formula & symmetry & case & method & remark & A_iso(⁶⁹Ga) [MHz] & b(⁶⁹Ga) (axial hf term, A∥ = a + 2b) [MHz] \\
\hline
wurtzite GaN & P63mc & Cd on Ga's site next to Si on Ga's site, charge +1, spin 1/2, about C1 symmetry, nucleus: Ga with 4 N at 1.93 to 1.95 Å, 1.95 Å from the atom with the most spin, the lower in isotropic coupling's size of 2 such & HSE06 & the isotropic part lacks core polarization & -85.0 & 1.26 \\
β-Ga2O3 & - & substitutional tin on the gallium site paired with interstitial oxygen (Sn_Ga–O_i), charge 0, spin 1/2, on the Ga site with 6 O at a mean 2.00 Å, about C1 symmetry, nucleus: Ga with 5 O at 1.86 to 2.01 Å, 2.01 Å from the atom with the most spin & HSE06 & this charge is never the stable one; the isotropic part lacks core polarization & -82.1 & -1.81 \\
zinc-blende GaAs & - & substitutional oxygen on the arsenic site paired with substitutional tin on the gallium site (O_As–Sn_Ga), charge +1, spin 1/2, about C3v symmetry, nucleus: Ga with 1 O at 2.03 Å and 3 As at 2.44 to 2.51 Å, 3.82 Å from the atom with the most spin, mean of 3 alike & DD-PBE0 on HSE06 geometries & this charge is never the stable one; the isotropic part lacks core polarization & -5.42 & 2.21 \\
cubic GaP & - & substitutional zinc on the gallium site paired with a vacant phosphorus site (Zn_Ga–Va_P), charge +1, spin 1/2, about C3v symmetry, nucleus: Ga with 4 P at 2.36 to 2.39 Å, 3.7 Å from the atom with the most spin, mean of 3 alike & PBEsol on HSE06 geometries & this charge is never the stable one; the isotropic part lacks core polarization & 21.1 & 1.93 \\